When Cs2HgSn3S8 (P212121) is measured, the band gap is 2.72 eV (orthorhombic). We ran r2SCAN+rVV10, corrected for spin-orbit coupling on orthorhombic Cs<sub>2</sub>HgSn<sub>3</sub>S<sub>8</sub> [P2<sub>1</sub>2<sub>1</sub>2<sub>1</sub>] and found that its theoretical minimum direct band gap is 1.98 eV.
We ran PBE+D3 on monoclinic TaCl<sub>3</sub> [C2/m] and found that its theoretical minimum direct band gap is 0.32 eV.
When hausmannite (Mn<sub>3</sub>O<sub>4</sub>) (at the r2SCAN+U geometry) is calculated with PBE0, the theoretical minimum direct band gap is 3.56 eV.
Experimentally, PrScO3 (Pnma) has a band gap of 4.74 eV. We ran r2SCAN+D3 on orthorhombic PrScO<sub>3</sub> [Pnma] (remark: 4f levels left out) and found that its theoretical minimum direct band gap is 4.90 eV.